compound	space group	case	method	remark	conduction-band effective mass [m0]
Ba<sub>4</sub>Si<sub>2</sub>Te<sub>7</sub>S	Pm	-	r²SCAN	-	0.52
TlHgInCl<sub>6</sub>	P312	-	DFT-LDA	-	0.61
La<sub>2</sub>SeF<sub>2</sub>Cl<sub>2</sub>	R-3m	-	rVV10	-	0.88
Li<sub>4</sub>SrAs<sub>2</sub>	R-3m	-	SCAN	-	0.41
CaPb<sub>2</sub>SnTe<sub>3</sub>S	Pm	-	HSE	-	0.30
UB<sub>2</sub>O<sub>6</sub>	C2/c	isolated sheet, 2-layer slab	r2SCAN+D4	doubtful	7.61
LiNbSe<sub>3</sub>	R-3	-	r²SCAN	-	0.71
WMoS<sub>3</sub>Se	C2/m	-	DFT-LDA	-	0.57
BaAgBiS3	P21/m	-	rev-vdW-DF2	-	0.37
YS<sub>2</sub>	C2/m	-	HISS+SOC	-	0.44
CsNa4LiBi2	P3m1	-	TASK	-	0.18
Ga<sub>4</sub>PAs<sub>2</sub>Sb	I-4	-	r²SCAN	-	0.06
ThZr<sub>3</sub>N<sub>4</sub>I<sub>4</sub>	I4mm	-	rev-vdW-DF2	-	1.65
Sb2Se3	P21/c	sheet, 1 layer	r2SCAN+D3(BJ)	-	0.45
GaAlS3	Cmc21	sheet, 1 layer	r2SCAN+D3(BJ)	-	0.35
Pb4Cd2S3Se3	C2/m	-	r²SCAN	doubtful	0.19
KBaBi	P6<sub>3</sub>/mmc	-	r²SCAN	-	0.13
alpha-Bi<sub>2</sub>O<sub>3</sub>	P2<sub>1</sub>/c	-	r²SCAN	-	1.00
InSbS<sub>3</sub>	C2/m	-	r2SCAN+D3(BJ)	-	0.46
W<sub>2</sub>Mo<sub>3</sub>S<sub>9</sub>Se	Cm	isolated sheet, 2-layer slab	r2SCAN+D3(BJ)	-	0.41
Te<sub>2</sub>As<sub>2</sub>Se	R-3m	-	PBEsol+D3(BJ)	-	0.08
ScOBr	Pmmn	isolated sheet, thickness 1 layer	HSEsol	-	1.03
MgTaVO<sub>6</sub>	Cm	-	mBEEF	doubtful	2.43
SrAg2Te2	C2/c	-	GGA-PBEsol	-	0.34
Rb<sub>2</sub>K<sub>2</sub>Mg<sub>4</sub>BiSb<sub>3</sub>	I4mm	-	GGA-PBEsol	-	0.12
Li<sub>2</sub>La<sub>4</sub>AgAuO<sub>4</sub>Se<sub>4</sub>	I-42m	-	GGA-PBEsol	-	0.27
Ga2TeSe4	I4/m	-	MS-B86bl	-	0.29
RaCa2As2	P-3m1	-	r2SCAN+SOC	-	0.58
Ge<sub>6</sub>SnSi<sub>3</sub>C<sub>6</sub>	Pm	-	r²SCAN	-	0.32
CrGe<sub>2</sub>F<sub>6</sub>	P-1	-	HSE	-	0.80
ordered Al<sub>0.75</sub>In<sub>1.25</sub>O<sub>3</sub>	Imm2	-	GGA-PBEsol	-	0.21
Be<sub>2</sub>ZnHgS<sub>4</sub>	Pm	-	sX-LDA	-	0.28